1. MgHgS$_{2}$ [Pmc2$_{1}$], (010)-oriented surface, 14.0 Å thick film: DFT (PBEsol) ionization energy 6.3 eV
2. Pt$_{12}$AgZn$_{3}$ [P4/mmm], neutral Pt vacancy defect (site 3 of 5), 32-atom supercell, elemental reference states: DFT (PBEsol) defect formation energy 1.5 eV
3. Mg$_{3}$VO$_{4}$ [Pm$\bar{3}$m]: HLE17 (remark: doubtful: the run may have ended in a false, metastable or unconverged electronic or spin state) largest spin moment on one atom 0.610 μB
4. CsNaGeF$_{6}$ [C2]: r2SCAN meta-GGA calculated band gap 7.0 eV
5. Nb$_{3}$WSeTe$_{7}$ [Cm], Sb replacing Nb (site 2 of 3), site fraction 1/9: r2SCAN+rVV10 density of states within about 0.4 eV of the Fermi level 0.568 states/eV per atom
6. Mg$_{6}$Pd$_{2}$Cu [P$\bar{3}$m1], (11$\bar{2}$0)-oriented surface, 6.9 Å thick film: PET-MAD-S 1.6 (machine-learned potential) surface energy 0.9 J/m2
7. BaMnFeP$_{2}$ [I$\bar{4}$m2], (100)-oriented surface, 7.6 Å thick film: BEEF-vdW density of states within about 0.2 eV of the Fermi level 0.658 states/eV per atom, spin polarisation near the Fermi level -31.05 %, largest spin moment on one atom 2.972 μB
8. BiSbTe$_{3}$ [Pmn2$_{1}$], two-dimensional structure, 1-layer: DFT-LDA electron affinity 4.2 eV
9. La$_{2}$Cu$_{3}$MnGe$_{4}$ [P$\bar{4}$m2]: r2SCAN meta-GGA lattice constant a 4.263 Å, lattice constant c 10.22 Å
10. BaSrMgAs2 [Cmc21]: r2SCAN+SOC calculated smallest direct gap 1.482 eV
11. BaMn$_{2}$As$_{2}$O [P4/mmm], neutral As vacancy defect, 24-atom simulation cell: HSE03 net spin moment of the cell 0.000 μB, largest spin moment on one atom 3.958 μB
12. YTlSSe [P6$_{3}$mc], P replacing Se, site fraction 1/8: HSE06 hybrid DFT (remark: doubtful: it includes the strain energy of another functional's geometry) substitution energy 2.9 eV
13. KCuH$_{2}$ [C2/m], (110)-oriented surface, 4.2 Å thick film: HISS ionization energy 4.4 eV
14. Bi$_{5}$SbS$_{9}$ [Cm]: MACE-MPA-0+D3(BJ) (machine-learned potential) bulk modulus 30 GPa
15. IrCo$_{2}$AgAl$_{4}$ [R$\bar{3}$m], (11$\bar{2}$0)-oriented surface, 6.3 Å thick film: HSE06 hybrid DFT calculated band gap 0.0 eV
16. BiSb$_{3}$V$_{4}$O$_{16}$ [P2]: MACE-MPA-0 (machine-learned potential) volume 14 Å³/atom
17. CsK2HSe2O8 [Cm]: r2SCAN meta-GGA mean electron mass 0.62 m_e
18. Cd4HgSeTe4 [Imm2], (100) surface, 9.1 Å film: optB88-vdW (remark: doubtful: it includes the strain energy of another functional's geometry) surface energy 0.3 J/m2
19. Mg3Cd3STe5 [P3m1], neutral Te vacancy (site 3 of 5), 48-atom cell: r2SCAN meta-GGA mean outward shift of the defect site's first shell of neighbours -0.310 Å, largest shift of a host atom 1.019 Å
20. In$_{2}$Al$_{6}$As$_{3}$Sb$_{5}$ [R3m], Si replacing Sb (site 5 of 5), site fraction 1/15: r2SCAN+D3(BJ)-ATM+SOC (remark: doubtful: it includes the strain energy of another functional's geometry) substitution energy 1.2 eV
21. Mg$_{2}$IrAl$_{3}$ [R$\bar{3}$m], Au replacing Ir, site fraction 1/8: DFT-LDA (remark: doubtful: it includes the strain energy of another functional's geometry) substitution energy 1.2 eV
22. SrMg$_{2}$Rh$_{2}$ [P4/mbm], (100)-oriented surface, 7.8 Å thick film: DFT (PBEsol) density of states within about 0.2 eV of the Fermi level 0.701 states/eV per atom
23. La$_{8}$Pd$_{2}$Se$_{2}$SO$_{3}$ [C2/m]: MACE-MPA-0 (machine-learned potential) shear modulus (Hill average) 26.67 GPa, Young's modulus (Hill average) 71.17 GPa, highest zone-centre vibration of the computed cell 261.3 cm⁻¹, energy of mixing from La4PdSeS2 and La4PdSeO2 in the P2/m structure 24.12 meV/atom, Poisson's ratio (Hill average) 0.334, longitudinal speed of sound in a polycrystal 3.927 km/s
24. ZnCd$_{3}$Ta$_{2}$N$_{6}$ [C2/m]: HSE06 hybrid DFT (remark: doubtful: it includes the strain energy of another functional's geometry) energy of formation -0.2 eV/atom
25. ZrCuGa [P$\bar{6}$m2], (11$\bar{2}$0)-oriented surface, 4.1 Å thick film: r2SCAN+D3(BJ)-ATM density of states within about 0.2 eV of the Fermi level 1.151 states/eV per atom
26. Y$_{4}$Ga$_{2}$O [I4/mmm], (100)-oriented surface, 4.5 Å thick film: HISS+SOC (remark: doubtful: this k-mesh is coarse for a metal) ionization energy 2.6 eV
27. Cu2SiTe3 [Cm], neutral Cu-on-Si antisite, 30-atom cell, from the pure elements: r2SCAN+SOC (remark: doubtful: it includes the strain energy of another functional's geometry) defect formation energy -0.2 eV
28. Ti$_{2}$IrGe$_{2}$ [P4/mnc], (100)-oriented surface, 6.4 Å thick film: HSE03 calculated band gap 0.0 eV
29. bcc Cr, (311)-oriented surface, 8.9 Å thick film: r2SCAN+rVV10 surface energy 4.2 J/m2; vs observed: Cr (bcc, Im-3m): mean surface energy 2.2 J/m²
30. CoAl$_{3}$ [P6$_{3}$/mmc], (0001)-oriented surface, 15.0 Å thick film: BEEF-vdW density of states within about 0.2 eV of the Fermi level 0.525 states/eV per atom
31. YAgSnTe$_{3}$ [P2$_{1}$/m], (110)-oriented surface, 7.6 Å thick film: HSE06 hybrid DFT mean distance to the nearest neighbour 2.863 Å, distance between the film's outermost nuclei 6.874 Å, shortest distance between two atoms 2.722 Å
32. NiAgCu$_{4}$ [P$\bar{3}$m1]: r2SCAN meta-GGA volume 12 Å³/atom